{"compound": "Y2FeCrO6", "space_group": "No. 14", "method": "r2SCAN+U", "net magnetization [μB/atom]": 0.00}
{"compound": "niobium diselenide", "space_group": "No. 187", "method": "r2SCAN+D4", "remark": "the magnetic order is undecided", "net magnetization [μB/atom]": 0.29}
{"compound": "Pt2Bi3Sb", "space_group": "No. 4", "method": "DFT-r2SCAN", "G [GPa]": 40, "E [GPa]": 107}
{"compound": "AgIn2AsTe2", "space_group": "No. 119", "method": "DFT-HSE06", "volume [Å^3/atom]": 32.1}
{"compound": "KIn2Ga2", "space_group": "No. 139", "method": "r2SCAN+rVV10", "D_calc [g/cm^3]": 5.47, "energy above the convex hull of competing phases [meV atom⁻¹]": 4, "cohesive energy (E_coh) [eV atom⁻¹]": 2.68, "D(E_F) [per eV per atom]": 0.26}
{"compound": "Ta3Ga2", "space_group": "No. 127", "system": "(211)-oriented surface", "method": "DFT-r2SCAN", "remark": "on (211), next to Ga and Ta", "r2SCAN E_act for N2_ads dissociation [eV]": 0.81}
{"compound": "Rb4In2S5", "space_group": "No. 5", "method": "DFT-r2SCAN", "D_calc [g/cm^3]": 3.34, "energy above the convex hull of competing phases [meV atom⁻¹]": 98, "cohesive energy (E_coh) [eV atom⁻¹]": 3.19}
{"compound": "DyNiGe2", "space_group": "No. 63", "method": "DFT-r2SCAN", "E_form [eV atom⁻¹]": -0.75}